DFT results

| compound | space group | system | theory | remark | formation energy from the elements [eV atom⁻¹] | experimental value |
|---|---|---|---|---|---|---|
| Au2I3 | R-3c | - | PET-MAD-S 1.6 (machine-learned potential) | - | -0.1 | - |
| MoReSe4 | - | sheet | DFT (PBEsol) | doubtful: it includes the strain energy of another functional's geometry | -0.4 | - |
| Pt3SSe5 | P3m1 | - | rev-vdW-DF2 | - | -0.4 | - |
| IrPdGe2 | P21 | - | DFT-LDA | - | -0.3 | - |
| Mg2SnPF3 | P4/mmm | - | DFT-LDA | - | -1.8 | - |
| La2TiGaO6 | P4/mmm | - | DFT-LDA | - | -3.3 | - |
| AuBiF4 | Cmmm | - | SevenNet-0 (machine-learned potential) | doubtful: it includes the strain energy of another functional's geometry | -1.6 | - |
| Si4CSn3 | Pm | - | DFT-LDA | doubtful: it includes the strain energy of another functional's geometry | 0.3 | - |
| SnPbGe2 | P-4m2 | - | PW91 | doubtful: it includes the strain energy of another functional's geometry | 0.2 | - |
| rock-salt SrTe | - | - | r2SCAN meta-GGA | - | -2.0 | - |
| Al2PAs | R3m | - | PET-OMat-S+D3(BJ) (machine-learned potential) | - | -0.5 | - |
| Mn2Sb | P4/nmm | FM | DFT (PBEsol) | - | 0.1 | Mn2Sb (P4/nmm): formation enthalpy = -7.8 kcal/mol (298 K) |
| Ti4S2Se3Te3 | P3m1 | - | r²SCAN+D3(BJ) | - | -1.2 | - |
| TiIrSi2 | Pmc21 | - | MACE-MPA-0 (machine-learned potential) | - | -0.5 | - |
| Fe2PdAs | I-4 | - | DFT (PBE) | - | -0.1 | - |
| Ba2ZrTiO6 | Fm-3m | - | MACE-MPA-0+D3(BJ) (machine-learned potential) | - | -3.4 | - |
| ZnSnGe2O4 | Cm | - | rev-vdW-DF2 | - | -1.2 | - |
| TaNbN2 | Pc | - | SCAN | doubtful: it includes the strain energy of another functional's geometry | -1.2 | - |
| SnGe3O8 | C2/m | - | MACE-MPA-0 (machine-learned potential) | - | -1.8 | - |
| HfZr3Si4S4 | I4mm | - | DFT (PBEsol) | - | -1.3 | - |
| Pb2SSe | P-4m2 | - | DFT (PBE) | - | -0.4 | - |
| GeBiSbSe4 | I-4m2 | - | DFT (PBEsol) | - | -0.2 | - |
| Zr3Mo4CrN8 | P3m1 | - | PET-OMat-S (machine-learned potential) | - | -0.8 | - |
| SnSiC2 | P3m1 | - | DFT (PBEsol) | - | 0.4 | - |